First-principles data

HSE06 on r²SCAN+rVV10 geometries gives wurtzite AlN alloyed with Mg and Zr at 16.7% and 16.7% of the cation sites, respectively ((0001) film, in-plane biaxial strain +2%, a single quasi-random Al32Mg8Zr8N48 configuration, best (lowest) unconstrained path found for reversing P in 48 f.u.) (remark: not checked against measurements) a switching barrier of 50.9 meV per formula unit.

HSE06 on r²SCAN+rVV10 geometries gives HfO2:(La,V) in the polar Pca2₁ phase, on 3.12% and 3.12% of cation sites respectively (stress-free cell, one SQS of composition Hf30LaVO64, uniform +P to -P reversal, polar ↔ spacer layers) (remark: not checked against measurements; may be too low, as this method's own top may lie elsewhere; another path to the same state is lower) a switching barrier of 27.0 meV per formula unit.

HSE06 on r²SCAN+rVV10 geometries gives the polar Pca2₁ phase of Hf0.5Zr0.5O2 with 12.5 cat.% Gd and compensating vacancies on 3.12% of O sites (Hf14Zr14Gd4O62 SQS (one configuration), (001) film strained biaxially by +2%, collective polarization reversal, anions crossing the cation planes, Pbcm-mediated) (remark: not checked against measurements) a switching barrier of 197.0 meV per formula unit.

HSE06 on r²SCAN+rVV10 geometries gives wurtzite AlN alloyed with In and La at 8.33% and 8.33% of the cation sites, respectively (no applied stress, one quasirandom Al40In4La4N48 supercell, single-domain homogeneous reversal by way of the h-BN-type structure) (remark: not checked against measurements) a switching barrier of 306.6 meV per formula unit.